DFT results

With DD-PBE0 on r2SCAN geometries, we obtain for an interstitial Ga atom in sp²-bonded a-BN (defect charge +3, EF at mid-gap, mean over cells (lowest-energy site in each)) (remark: not checked against measurements; the glass is a bond-switching model; the glass settled further in some cells; charge or spin leaves the guest in some cells; an electronic state is unsure; this method may prefer other sites) a solution energy (against a free Ga atom) of 0.95 eV.
Calculations on TaPtTe5 (space group Cmcm) (r2SCAN structure, axes a < b < c) with HSE06 + Boltzmann transport with a constant mean free path (remark: the same calculation in r2SCAN missed its lab check; without dispersion, so weakly bound layers or chains may lie too far apart; so anisotropic that a polycrystal's value can lie far from the mean; numerically unsure, as it hardly conducts in one direction) yield an ordinary weak-field Hall coefficient at 295 K (negative if electron-like) (field along a) of 59.3 ×10⁻¹⁰ m³/C, an ordinary weak-field Hall coefficient at 295 K (negative if electron-like) (field along b) of 7.29 ×10⁻¹⁰ m³/C, an ordinary weak-field Hall coefficient at 295 K (negative if electron-like) (field along c) of 9.77 ×10⁻¹⁰ m³/C and an ordinary weak-field Hall coefficient at 295 K (negative if electron-like) (averaged over directions) of 25.4 ×10⁻¹⁰ m³/C.
With HSE06, we obtain for Si_In in InAl7N8 (space group Cm, monoclinic) (ordered phase of the alloy) (remark: this method missed its lab check) a highest stable charge of 1 e and a lowest stable charge of 0.00 e.
With HSE06-D3(BJ)//r2SCAN+rVV10 with a ωB97M-V cluster correction, we obtain for the reaction BH3(g) → BH2* + H* (dissociative adsorption) at the two atoms of one dimer (bare Si and bare Si) on H-terminated Si(001)-(2×1) except at the reaction site (2.36 nm² supercell) (remark: not checked against measurements) a reaction energy (from the separated reactants to the product) of -2.21 eV.
With r2SCAN + SOC + Boltzmann transport with a constant mean free path, we obtain for YNiB4 (space group I4/mmm) (r2SCAN structure) (remark: not checked against measurements) a transverse orbital magnetoresistance Δρ/ρ (averaged over three axes, with field times mean free path at 100 T nm) of 2.1 %, a transverse orbital magnetoresistance Δρ/ρ (averaged over three axes, with field times mean free path at 1000 T nm) of 48 %, a longitudinal orbital magnetoresistance Δρ/ρ (averaged over three axes, with field times mean free path at 100 T nm) of 0.89 % and a longitudinal orbital magnetoresistance Δρ/ρ (averaged over three axes, with field times mean free path at 1000 T nm) of 24 %.
With CCSD(T)//ωB97X-D3(BJ), we obtain for the dissociative attachment process e + SO(OH)2 → H⁻ + SO2(OH) in the gas phase (parent molecule: sulfurous acid) (remark: not checked against measurements) a thermochemical threshold energy at 0 K of 3.01 eV.
Calculations on an O atom (bonded to 2 Si at 1.61 Å with an angle of 158°; 3.4 Å from the defect's centre; 2.2 Å into the amorphous SiO2 from the interface) at interstitial H (charge +1; 4.5 Å into the amorphous SiO2 from the interface) in a stack of SiO2/Si0.75Ge0.25(001) strained to Si with PBEsol ΔSCF on HSE06 geometries (remark: atoms' shifts narrowly missed their lab check; one small model of the interface; the alloy is an ordered stand-in) yield a core-level O 1s binding-energy shift (relative to the same atom without the defect) of 0.55 eV, an initial-state part of the O 1s shift (relative to the same atom without the defect) of 0.57 eV and a final-state (screening) part of the O 1s shift (relative to the same atom without the defect) of -0.02 eV.
With r2SCAN with HSE06 band edges, we obtain for interstitial As in ferroelectric LiNbO3 (space group R3c) (remark: a lower state may be missing; a charge may not be stable; the host's gap is unsure; the guest may have taken a host atom's site) a transition level above valence band (+3/-1) of 4.16 eV and a transition level below conduction band (+3/-1) of 0.87 eV.